Computed values

## orthorhombic MoFeB2 (space group Amm2)
r2SCAN results
smallest boron–boron separation d_min: 1.82 Å
nearest-neighbour Fe–B distance: 2.22 Å
nearest-neighbour Mo–B distance: 2.27 Å

## tetragonal Cu2AuSbS4 (space group I-42m)
r2SCAN results
nearest-neighbour Cu–S distance: 2.30 Å
nearest-neighbour Sb–S distance: 2.43 Å
nearest-neighbour Au–S distance: 2.50 Å